Simulation summary

rock salt strontium monoxide (Fm-3m, No. 225), +3.6% [001]/[110] shear strain | rigid-ion Morse (force field) | softest optical mode frequency at q = 0 (negative if unstable) 291.8 1/cm
Pt2 Rh1 Sn1 (P4/mmm, No. 123) | r2SCAN | softest optical mode frequency at q = 0 (negative if unstable) 97.01 1/cm
ordered TlOCl0.5I0.5 (Pmm2, No. 25) | rVV10 | softest optical mode frequency at q = 0 (negative if unstable) 25.02 1/cm
In2 S2 Se1 (Immm, No. 71), lattice parameters set to Sc2S2Se values | PBEsol | softest optical mode frequency at q = 0 (negative if unstable) -58.22 1/cm
Al2 Ga1 N4 Y1 (Pmm2, No. 25) | r2SCAN | softest optical mode frequency at q = 0 (negative if unstable) 131.2 1/cm
BeZn3TeS3 (R3m) | GAM | softest optical mode frequency at q = 0 (negative if unstable) 76.53 1/cm | mean high-frequency relative permittivity 5.944 | direction-averaged n(0) 2.438
Al4SnSiS2 (I-4) | PBEsol | softest optical mode frequency at q = 0 (negative if unstable) 82.34 1/cm
Co1 Sc4 (I4/m, No. 87), +1% (100) biaxial strain, out-of-plane dimension fixed | MACE-MPA-0 (machine-learned potential) | softest optical mode frequency at q = 0 (negative if unstable) 95.20 1/cm
ordered Ba3Mg0.5Zn0.5S4 (R32, No. 155) | r2SCAN | softest optical mode frequency at q = 0 (negative if unstable) 58.06 1/cm
rubidium hexafluorotungstate(V) (R-3, No. 148) | HSE06 (remark: doubtful: the cells may be in different spin or electronic states, so their differences needn't come from the stated change) | softest optical mode frequency at q = 0 (negative if unstable) 16.02 1/cm
Ba1 Nb2 O8 Ti1 (P-3m1, No. 164), -3% axial strain in the [11-20] direction | PBEsol | softest optical mode frequency at q = 0 (negative if unstable) -47.98 1/cm | mean high-frequency relative permittivity 4.256 | direction-averaged n(0) 2.063
Se4 Te2 Zr3 (P-3m1, No. 164) | r²SCAN+rVV10 | softest optical mode frequency at q = 0 (negative if unstable) 20.42 1/cm
L12 FePt3 (Pm-3m), +3% uniaxial strain along [110], other dimensions held | PBEsol (remark: not the ground state) | softest optical mode frequency at q = 0 (negative if unstable) 90.57 1/cm
CdZn3O4 (P-4m2) | r²SCAN+D4 | softest optical mode frequency at q = 0 (negative if unstable) 62.68 1/cm
Cu5 Mo1 Nb1 Ti1 (P4/mmm, No. 123) | HSE06 | softest optical mode frequency at q = 0 (negative if unstable) 129.9 1/cm
La1 Nb1 O6 Sr1 Zn1 (P1, No. 1) | PBEsol | softest optical mode frequency at q = 0 (negative if unstable) 48.13 1/cm | mean high-frequency relative permittivity 5.160 | direction-averaged n(0) 2.272
Al2 Rh1 Ti1 (I4/mmm, No. 139), under 4.5 GPa | HISS | softest optical mode frequency at q = 0 (negative if unstable) -596.3 1/cm
Ge2 La2 Nb1 Ti1 (P-4m2, No. 115) | PET-OMat-S (machine-learned potential) | softest optical mode frequency at q = 0 (negative if unstable) 76.35 1/cm
ordered Ga0.5Al0.5Sb (Pmm2, No. 25) | PBEsol | softest optical mode frequency at q = 0 (negative if unstable) 43.85 1/cm
La2 Li1 Nb1 O6 (R3, No. 146) | PBEsol | softest optical mode frequency at q = 0 (negative if unstable) -37.24 1/cm | mean high-frequency relative permittivity 5.152 | direction-averaged n(0) 2.270 | birefringence Δn (ne − no) -0.086
magnesium titanium trioxide perovskite (Pnma, No. 62) | PBEsol | softest optical mode frequency at q = 0 (negative if unstable) -128.5 1/cm | mean high-frequency relative permittivity 6.214 | direction-averaged n(0) 2.493; vs measured: MgTiO3 (geikielite (hexagonal), R-3): refractive index 2.19 (mean index)
Au1 Pt2 Zn3 (P4/mmm, No. 123) | HSE06 | softest optical mode frequency at q = 0 (negative if unstable) 46.81 1/cm
As1 Pd5 Zn1 (P4/mmm, No. 123), lattice parameters set to Pd5ZnP values | HSE06 | softest optical mode frequency at q = 0 (negative if unstable) 93.42 1/cm
ordered Sr0.5Ca0.5Sc2O4 (F-43m, No. 216), +1.5% (110) biaxial strain | rigid-ion Morse (force field) | softest optical mode frequency at q = 0 (negative if unstable) 144.2 1/cm
ordered Cd0.25Zn0.75S0.75Se0.25 (R3m, No. 160) | PET-MAD-S 1.6 (machine-learned potential) | softest optical mode frequency at q = 0 (negative if unstable) 39.67 1/cm
Al1 Mg1 Zr8 (P4/m, No. 83) | PET-OMat-S (machine-learned potential) | softest optical mode frequency at q = 0 (negative if unstable) 79.27 1/cm
Mg2TiO4 (P-3m1) | MACE-MPA-0 (machine-learned potential) | softest optical mode frequency at q = 0 (negative if unstable) 75.01 1/cm
XeF2 (I4/mmm), at 4 GPa | LDA | softest optical mode frequency at q = 0 (negative if unstable) 175.7 1/cm
Mg3Cd4S5Se2 (R3m) | MACE-MPA-0 (machine-learned potential) | softest optical mode frequency at q = 0 (negative if unstable) 23.55 1/cm
Mg2Zn2S3Te (Amm2), at 4 GPa | r2SCAN | softest optical mode frequency at q = 0 (negative if unstable) 46.18 1/cm
Ag2CuAsTe4 (I-4), +2% biaxial strain in the (110) plane, other dimensions held | PBEsol | softest optical mode frequency at q = 0 (negative if unstable) 33.93 1/cm
Na3Ag3Sb2 (R-3m), +2% uniaxial strain along [0001] | MACE-MPA-0 (machine-learned potential) | softest optical mode frequency at q = 0 (negative if unstable) 43.52 1/cm